First-principles data

r2SCAN+rVV10 gives CdIn2Te4 (I-42m) a DOS effective mass md* of the conduction band of 0.13 mₑ, a Nc at 300 K of 1.1e+18 cm^-3, a ΔE to next CB of 1.24 eV, a hole effective mass mp* of 0.48 mₑ, a valence-band density-of-states effective mass of 1.2 mₑ and an effective valence band density of states (300 K) of 3.3e+19 cm^-3. DFT (r2SCAN) gives BaHgCr2O8 (No. 148) a DOS effective mass md* of the conduction band of 9.7 mₑ, a Nc at 300 K of 7.5e+20 cm^-3, a ΔE to next CB of 0.29 eV, a hole effective mass mp* of 4.7 mₑ, a valence-band density-of-states effective mass of 13 mₑ and an effective valence band density of states (300 K) of 1.2e+21 cm^-3. r2SCAN+rVV10 gives V2O5 (vanadium pentoxide) (No. 14) a DOS effective mass md* of the conduction band of 2.0 mₑ, a Nc at 300 K of 7.1e+19 cm^-3, a ΔE to next CB of 0.00 eV, a hole effective mass mp* of 6.5 mₑ, a valence-band density-of-states effective mass of 14 mₑ and an effective valence band density of states (300 K) of 1.4e+21 cm^-3. r2SCAN+rVV10 gives RbPrS2 (No. 166) a DOS effective mass md* of the conduction band of 1.4 mₑ, a Nc at 300 K of 4e+19 cm^-3, a ΔE to next CB of 2.45 eV, a hole effective mass mp* of 0.96 mₑ, a valence-band density-of-states effective mass of 1.8 mₑ and an effective valence band density of states (300 K) of 6.3e+19 cm^-3. r2SCAN+U gives Bi2CuFeO6 (No. 146) a DOS effective mass md* of the conduction band of 1.2 mₑ, a Nc at 300 K of 3.1e+19 cm^-3, an energy difference from the first conduction band to the next with the same spin of 1.11 eV, an energy of the opposite-spin conduction band minimum above the CBM of 1.77 eV, a hole effective mass mp* of 1.2 mₑ and a valence-band density-of-states effective mass of 5.0 mₑ. DFT (r2SCAN) predicts that Li3Mg2F7 (No. 36) has a DOS effective mass md* of the conduction band of 0.65 mₑ, a Nc at 300 K of 1.3e+19 cm^-3, a ΔE to next CB of 1.57 eV, a hole effective mass mp* of 16 mₑ, a valence-band density-of-states effective mass of 11 mₑ and an effective valence band density of states (300 K) of 9e+20 cm^-3. r2SCAN+U gives Rb3VOF5 (No. 107) a DOS effective mass md* of the conduction band of 8.2 mₑ, a Nc at 300 K of 5.9e+20 cm^-3, an energy difference from the first conduction band to the next with the same spin of 0.00 eV, an energy of the opposite-spin conduction band minimum above the CBM of 0.76 eV, a hole effective mass mp* of 37 mₑ and a valence-band density-of-states effective mass of 16 mₑ. DFT (r2SCAN) gives CsTmMo2O8 (P-3m1) a DOS effective mass md* of the conduction band of 2.6 mₑ, a Nc at 300 K of 1e+20 cm^-3, a ΔE to next CB of 0.00 eV, a hole effective mass mp* of 4.3 mₑ, a valence-band density-of-states effective mass of 12 mₑ and an effective valence band density of states (300 K) of 1.1e+21 cm^-3. r2SCAN+rVV10 predicts that KMnAuS2 (No. 67) has a DOS effective mass md* of the conduction band of 0.57 mₑ, a Nc at 300 K of 1.1e+19 cm^-3, an energy difference from the first conduction band to the next with the same spin of 0.25 eV, a hole effective mass mp* of 2.0 mₑ, a valence-band density-of-states effective mass of 3.6 mₑ and an effective valence band density of states (300 K) of 1.7e+20 cm^-3. DFT (r2SCAN) gives SrGa2As2O7 (No. 155) a DOS effective mass md* of the conduction band of 5.2 mₑ, a Nc at 300 K of 2.9e+20 cm^-3, a ΔE to next CB of 0.77 eV, a hole effective mass mp* of 4.5 mₑ, a valence-band density-of-states effective mass of 11 mₑ and an effective valence band density of states (300 K) of 8.9e+20 cm^-3. r2SCAN+rVV10 predicts that CsKCdCl4 (P21/m) has a DOS effective mass md* of the conduction band of 0.53 mₑ, a Nc at 300 K of 9.6e+18 cm^-3, a ΔE to next CB of 0.99 eV, a hole effective mass mp* of 1.6 mₑ, a valence-band density-of-states effective mass of 5.2 mₑ and an effective valence band density of states (300 K) of 3e+20 cm^-3. r2SCAN+rVV10 gives SrCdBiI (R-3m) a DOS effective mass md* of the conduction band of 0.19 mₑ, a Nc at 300 K of 2.1e+18 cm^-3, a ΔE to next CB of 0.72 eV, a hole effective mass mp* of 0.65 mₑ, a valence-band density-of-states effective mass of 1.5 mₑ and an effective valence band density of states (300 K) of 4.8e+19 cm^-3. r2SCAN+U gives FeTi4(PO4)6 (C2) a DOS effective mass md* of the conduction band of 17 mₑ, a Nc at 300 K of 1.8e+21 cm^-3, an energy difference from the first conduction band to the next with the same spin of 0.10 eV, an energy of the opposite-spin conduction band minimum above the CBM of 0.01 eV, a valence-band density-of-states effective mass of 13 mₑ and an effective valence band density of states (300 K) of 1.2e+21 cm^-3. DFT (r2SCAN) gives RbK2OsO4 (No. 119) a DOS effective mass md* of the conduction band of 9.0 mₑ, a Nc at 300 K of 6.8e+20 cm^-3, an energy difference from the first conduction band to the next with the same spin of 0.20 eV, a hole effective mass mp* of 20 mₑ, a valence-band density-of-states effective mass of 16 mₑ and an effective valence band density of states (300 K) of 1.6e+21 cm^-3. DFT (r2SCAN) predicts that alpha-quartz SiO2 (P3221) has a DOS effective mass md* of the conduction band of 0.50 mₑ, a Nc at 300 K of 8.8e+18 cm^-3, a ΔE to next CB of 3.34 eV, a hole effective mass mp* of 4.8 mₑ, a valence-band density-of-states effective mass of 12 mₑ and an effective valence band density of states (300 K) of 1e+21 cm^-3. DFT (r2SCAN) gives HfTiNi2Sn2 (No. 6) a DOS effective mass md* of the conduction band of 1.8 mₑ, a Nc at 300 K of 6e+19 cm^-3, a ΔE to next CB of 0.00 eV, a hole effective mass mp* of 1.0 mₑ, a valence-band density-of-states effective mass of 3.7 mₑ and an effective valence band density of states (300 K) of 1.8e+20 cm^-3. DFT (r2SCAN) predicts that Na3Ca2NpS6 (C2/m) has a DOS effective mass md* of the conduction band of 3.7 mₑ, a Nc at 300 K of 1.8e+20 cm^-3, an energy difference from the first conduction band to the next with the same spin of 0.06 eV, an energy of the opposite-spin conduction band minimum above the CBM of 0.89 eV, a hole effective mass mp* of 5.6 mₑ and a valence-band density-of-states effective mass of 4.5 mₑ. r2SCAN+U predicts that Sr2ZrWO6 (No. 2) has a DOS effective mass md* of the conduction band of 1.2 mₑ, a Nc at 300 K of 3.4e+19 cm^-3, an energy difference from the first conduction band to the next with the same spin of 0.65 eV, a hole effective mass mp* of 4.3 mₑ, a valence-band density-of-states effective mass of 7.2 mₑ and an effective valence band density of states (300 K) of 4.9e+20 cm^-3. r2SCAN+rVV10 predicts that CsSrAsCl6 (No. 149) has a DOS effective mass md* of the conduction band of 2.7 mₑ, a Nc at 300 K of 1.1e+20 cm^-3, a ΔE to next CB of 0.19 eV, a hole effective mass mp* of 15 mₑ, a valence-band density-of-states effective mass of 14 mₑ and an effective valence band density of states (300 K) of 1.3e+21 cm^-3. r2SCAN+U gives MnSbPoO6 (No. 9) a DOS effective mass md* of the conduction band of 2.5 mₑ, a Nc at 300 K of 9.8e+19 cm^-3, an energy difference from the first conduction band to the next with the same spin of 0.25 eV, an energy of the opposite-spin conduction band minimum above the CBM of 0.96 eV, a hole effective mass mp* of 2.8 mₑ and a valence-band density-of-states effective mass of 4.0 mₑ. DFT (r2SCAN) gives Co4SnSe8 (F-43m) a DOS effective mass md* of the conduction band of 0.62 mₑ, a Nc at 300 K of 1.2e+19 cm^-3, a ΔE to next CB of 0.42 eV, a hole effective mass mp* of 5.6 mₑ, a valence-band density-of-states effective mass of 23 mₑ and an effective valence band density of states (300 K) of 2.8e+21 cm^-3. r2SCAN+rVV10 predicts that Cs3RbPo2 (No. 115) has a DOS effective mass md* of the conduction band of 0.30 mₑ, a Nc at 300 K of 4.1e+18 cm^-3, a ΔE to next CB of 0.81 eV, a hole effective mass mp* of 3.1 mₑ, a valence-band density-of-states effective mass of 3.5 mₑ and an effective valence band density of states (300 K) of 1.6e+20 cm^-3. r2SCAN+rVV10 gives NdBrCl2 (No. 11) a DOS effective mass md* of the conduction band of 1.1 mₑ, a Nc at 300 K of 3e+19 cm^-3, a ΔE to next CB of 0.20 eV, a hole effective mass mp* of 3.3 mₑ, a valence-band density-of-states effective mass of 3.5 mₑ and an effective valence band density of states (300 K) of 1.7e+20 cm^-3. DFT (r2SCAN) gives K3Ho2YO6 (No. 12) a DOS effective mass md* of the conduction band of 1.5 mₑ, a Nc at 300 K of 4.6e+19 cm^-3, a ΔE to next CB of 0.75 eV, a hole effective mass mp* of 2.2 mₑ, a valence-band density-of-states effective mass of 4.3 mₑ and an effective valence band density of states (300 K) of 2.3e+20 cm^-3.